Computed values

Formula  Space group  System  Method  Result
Sr2GaNbO6  I4/m  -  r2SCAN with the gap of HSE06, with independent particles  Im(ñ) of the film at 193 nm 1.23; Re(ñ) of the film at 193 nm 2.16
NaLiPbSnBi6  P21/m  -  r2SCAN+rVV10  B0 30 GPa
Sr2Bi2ZnTi3O12  Cm  -  r2SCANh  calculated band gap 3.91 eV
YTiO3  P-1  -  HSE06, on the structure from r2SCAN+U, of the electrons alone, at long wavelengths  index of refraction calculated with HSE06 2.051; birefringence Δn calculated with HSE06 0.080
CaAl3  R-3m  (01-12) surface  DFT-r2SCAN  surface energy σ 0.85 J/m²
LiCuO2  C2/m  -  DFT-r2SCAN  B0 92 GPa
orthorhombic ZnGeN2  Pna21  temperature: 300  Boltzmann equation in PET-MAD, on a structure that the potential relaxed and DFT didn't  off-diagonal fraction κOD/κL at room temperature (phonon Boltzmann transport, MLFF) 0.34 %; relative contribution of four-phonon processes to the scattering of heat-carrying modes at room temperature, from the Boltzmann transport equation with a machine-learned potential 3.6 %; Λ50 at room temperature (phonon BTE, MLIP) 448.5 nm; lattice thermal conductivity along the a axis at room temperature from the Boltzmann transport equation with a machine learning interatomic potential 65.53 W m⁻¹ K⁻¹; b-axis lattice thermal conductivity at room temperature (machine-learned interatomic potential, phonon BTE) 63.56 W m⁻¹ K⁻¹; κL along c at room temperature (MLIP-BTE) 70.20 W m⁻¹ K⁻¹
Na14Cu7Ti5Sn2O28  C2/m  -  r2SCAN+U, with HSE06's ε∞  static εr 22.0
CoMnSe2  I-42d  -  HSEsol  formation energy per atom -0.83 eV/atom
CsFe2As2  I4/mmm  -  Meep, on r2SCAN with the gap of HSE06  extinction ratio of the wire-grid polariser at a wavelength of 365 nm 21.6 dB; optical transmission through the wire-grid polarizer (WGP) at 365 nm 66 %
CsSnBi  C2221  -  DFT-r2SCAN  κ_lat along the a axis at room temperature from the phonon Boltzmann equation in r2SCAN 0.25 W m⁻¹ K⁻¹; lattice thermal conductivity along the b axis at room temperature (BTE, r2SCAN) 0.27 W m⁻¹ K⁻¹; c-axis lattice thermal conductivity at room temperature from the Boltzmann transport equation with r2SCAN 0.26 W m⁻¹ K⁻¹; MFP below which phonons contribute 50% of κ_lat at room temperature (r²SCAN, BTE) 13.0 nm; direction-averaged phonon thermal conductivity of the isotopically pure crystal at room temperature from the Boltzmann transport equation with r2SCAN 0.26 W m⁻¹ K⁻¹; 4ph scattering rate Γ_4ph normalised by the total rate for heat-carrying modes at room temperature (BTE with r2SCAN force constants) 12.0 %
NaBiCl4  P21/c  -  DFT-r2SCAN  formation energy per atom -1.45 eV/atom